DFT results

Ti2GaC MAX phase (P63/mmc) | vdW-DF3-opt1 | D(E) averaged from about 0.4 eV below to about 0.4 eV above EF 0.393 states/eV per atom
HfNb4C3 (P63/mmc), Zr substituting for Hf, 25% Zr | DFT-r2SCAN | D(E) averaged from about 0.4 eV below to about 0.4 eV above EF 0.535 states/eV per atom
MoSrF6 (R-3) | GAM (remark: doubtful: the average over energy may be far from the value at the Fermi level itself, and can even change the other way) | D(E) averaged from about 0.4 eV below to about 0.4 eV above EF 0.517 states/eV per atom
LaRuCoB2 (I-4m2), neutral La-on-Co antisite, 25-atom cell | DFT-HSE06 | D(E) averaged from about 0.4 eV below to about 0.4 eV above EF 0.300 states/eV per atom
Co4IrTa (F-43m), rhodium dopant on a cobalt site (RhCo), 1 in 16 | DFT-HSE06 (remark: doubtful: the cells may be in different spin or electronic states, so their differences needn't come from the stated change) | D(E) averaged from about 0.4 eV below to about 0.4 eV above EF 0.363 states/eV per atom | spin polarization near the Fermi level -30.70 %
Au2PdMg8 (Immm) | r2SCAN+SOC | D(E) averaged from about 0.4 eV below to about 0.4 eV above EF 0.319 states/eV per atom
Li8AuCu (I4_1/a) | HSEsol+SOC | D(E) averaged from about 0.4 eV below to about 0.4 eV above EF 0.313 states/eV per atom
TaSi2 (P3_212), yttrium dopant on a tantalum site (YTa), 1 in 9 | vdW-DF2 | D(E) averaged from about 0.4 eV below to about 0.4 eV above EF 0.272 states/eV per atom
Y6PAs5 (C2/m), zirconium dopant on an yttrium site (ZrY) (site 1 of 2), 1 in 18 | HISS (remark: doubtful) | D(E) averaged from about 0.4 eV below to about 0.4 eV above EF 0.098 states/eV per atom
Sr2Cu3Ga4Ge (P-4m2) | DFT-PBEsol | D(E) averaged from about 0.4 eV below to about 0.4 eV above EF 0.405 states/eV per atom
Ru3Mo2Si3Ge2 (P2/m), neutral ruthenium vacancy defect (VRu) (next to 2 Ge, 2 Mo, 4 Ru and 6 Si), 30-atom cell | vdW-DF3-opt2 | D(E) averaged from about 0.4 eV below to about 0.4 eV above EF 0.586 states/eV per atom
CuAu3Mg (C2/c), tin dopant on a magnesium site (SnMg), 1 in 6 | DFT-HSE06 | D(E) averaged from about 0.4 eV below to about 0.4 eV above EF 0.234 states/eV per atom
TiTaAl4 (I-4m2) | HSE12s | D(E) averaged from about 0.4 eV below to about 0.4 eV above EF 0.391 states/eV per atom
NiWGe (Pnma) | DFT (LDA) | D(E) averaged from about 0.4 eV below to about 0.4 eV above EF 0.490 states/eV per atom
Al3Ru5Ta2 (P-1), neutral ruthenium vacancy defect (VRu) (site 2 of 3), 30-atom cell | DFT-HSE06 | D(E) averaged from about 0.4 eV below to about 0.4 eV above EF 0.337 states/eV per atom
CrMo2VN4 (P3m1), neutral vanadium-on-molybdenum antisite (site 1 of 2), 32-atom cell | DFT-PBEsol | D(E) averaged from about 0.4 eV below to about 0.4 eV above EF 0.413 states/eV per atom | total spin magnetic moment of the cell 0.034 μ_B
NbTaSi2P2 (P4mm), arsenic dopant on a phosphorus site (AsP) (next to 4 Nb, 4 P and 1 Ta), 1 in 16 | r2SCAN+SOC | D(E) averaged from about 0.4 eV below to about 0.4 eV above EF 0.220 states/eV per atom
BaTaRuAs2 (I-4m2), Sn substituting for As, 1 in 10 | BEEF-vdW | D(E) averaged from about 0.4 eV below to about 0.4 eV above EF 0.535 states/eV per atom
Hf2Ti3C2N3 (R-3m) | SCAN+rVV10 | D(E) averaged from about 0.4 eV below to about 0.4 eV above EF 0.309 states/eV per atom
Ba8Au2AgP (P2/m), neutral Au vacancy, 24-atom cell | DFT-HSE06 | D(E) averaged from about 0.4 eV below to about 0.4 eV above EF 0.765 states/eV per atom
TaZr2Ba3O9 (P-3m1), yttrium dopant on a zirconium site (YZr), 1 in 4 | DFT-PBEsol | D(E) averaged from about 0.4 eV below to about 0.4 eV above EF 0.141 states/eV per atom
Sr9CaSi6 (C2/m) | r2SCAN+SOC | D(E) averaged from about 0.4 eV below to about 0.4 eV above EF 0.471 states/eV per atom
La5Sb3Br (P6_3/mcm), neutral bromine vacancy defect (VBr), 36-atom cell | r2SCAN+SOC | D(E) averaged from about 0.4 eV below to about 0.4 eV above EF 0.795 states/eV per atom
CoZrC (P-62m), neutral carbon vacancy defect (VC) (9-fold site), 27-atom cell | HSEsol | D(E) averaged from about 0.4 eV below to about 0.4 eV above EF 0.245 states/eV per atom | spin polarization near the Fermi level 17.45 % | total spin magnetic moment of the cell 11.12 μ_B | maximum local spin moment 1.572 μ_B